DFT results

Calculations on the (111) surface of AuGa2 (Fm-3m) with r2SCAN meta-GGA yield a work function Φ of 4.37 eV. With r2SCAN meta-GGA, we obtain for the (11-22) YFe3Co2 surface (P6/mmm, no. 191) a work function Φ of 3.78 eV.